Calculated properties

Within r2SCAN meta-GGA, the hafnium tantalum boride HfTa2B7 [P-1, no. 2] is found to have a magnetic moment per atom of 0.00 μ_B/atom.
Within r2SCAN meta-GGA, Ag2NaPO4 [I-42m, no. 121] is found to have a magnetic moment per atom of 0.00 μ_B/atom.